First-principles data

* TlInBr4Cl2 [C2]: r2SCAN+rVV10 density 4.85 g/cm^3, energy above the convex hull of competing phases 18 meV/atom, atomisation energy per atom 2.62 eV atom⁻¹
* AcSBr [R-3m]: r2SCAN+rVV10 density 5.94 g/cm^3, atomisation energy per atom 5.27 eV atom⁻¹
* Na2BiF5 [Amm2]: DFT (r2SCAN) density 5.17 g/cm^3
* SrNb2CN2 [P-3m1]: DFT-PBE density 6.85 g/cm^3, energy above the convex hull of competing phases 90 meV/atom, atomisation energy per atom 6.50 eV atom⁻¹, total DOS at the Fermi energy 0.19 per eV per atom
* Hf2Be2I [P-6m2]: DFT-PBE density 9.46 g/cm^3, energy above the convex hull of competing phases 116 meV/atom, atomisation energy per atom 4.55 eV atom⁻¹, total DOS at the Fermi energy 0.56 per eV per atom
* CaBeZnAs2 [P-3m1]: r2SCAN+rVV10 density 4.60 g/cm^3, energy above the convex hull of competing phases 23 meV/atom, atomisation energy per atom 3.54 eV atom⁻¹
* LaY2Al4 [Immm]: DFT (r2SCAN) density 3.92 g/cm^3, energy above the convex hull of competing phases 43 meV/atom, atomisation energy per atom 4.27 eV atom⁻¹, total DOS at the Fermi energy 0.62 per eV per atom
* YNi2As2 [P4/nmm]: DFT (r2SCAN) density 7.45 g/cm^3, atomisation energy per atom 4.68 eV atom⁻¹, total DOS at the Fermi energy 0.34 per eV per atom
* YAgSi [P-62m]: DFT (r2SCAN) density 6.22 g/cm^3, energy above the convex hull of competing phases -41 meV/atom, atomisation energy per atom 4.53 eV atom⁻¹, total DOS at the Fermi energy 0.13 per eV per atom
* ScVO4 [Cmcm]: r2SCAN+rVV10 density 3.45 g/cm^3, atomisation energy per atom 6.58 eV atom⁻¹; vs experiment: ScVO4 (I41/amd): density = 3600 kg/m³
* AuI [P4_2/ncm]: r2SCAN+rVV10 density 8.43 g/cm^3, energy above the convex hull of competing phases 4 meV/atom, atomisation energy per atom 2.66 eV atom⁻¹; vs experiment: density = 8.25 g/cm³ (tetragonal), cohesive energy = 117.4 kcal/mol (298 K)
* LuYTi4Ge2 [Amm2]: DFT (r2SCAN) density 6.32 g/cm^3, energy above the convex hull of competing phases 12 meV/atom, atomisation energy per atom 4.96 eV atom⁻¹